Task: estimate the optB88-vdW result for a (001)-oriented surface of alpha-elemental iron (7.0 Å thin film).
Answer: net spin moment 2.51 Bohr magnetons per atom

Task: estimate the HSE06 hybrid DFT result for ordered Hf0.5Ti0.5VO4 (Cm).
Answer: net spin moment 0.17 Bohr magnetons per atom

Q: What does GGA-PBE give for a (110)-oriented surface of β-MnNi (8.3 Å thin film)?
A: The net spin moment is 2.19 Bohr magnetons per atom.

Task: estimate the optB88-vdW result for a (11-20)-oriented surface of FePd (iron palladium) (R-3m) (9.3 Å thin film).
Answer: net spin moment 1.60 Bohr magnetons per atom